(101)-oriented α-cristobalite SiO2 with 4.9 × 10¹⁴ surface F atoms/cm², Zr atom (in C6H18N3Zr; bonded to 3 N, and to F and O of the surface) of reacted Zr(NMe2)4 (split into C6H18FN3Zr (with F from the slab, on O and Si) and C2H6N (on Si)), θ = 0.61 nm⁻²; r2SCAN+rVV10 (remark: other products may be lower); shortest bond length Zr-N: 2.01 Å; longest bond length Zr-N: 2.23 Å; bond length Zr-F (to the surface): 1.94 Å; bond length Zr-O (to the surface): 2.59 Å; height above the adsorbate-free surface's top heavy atom: 1.2 Å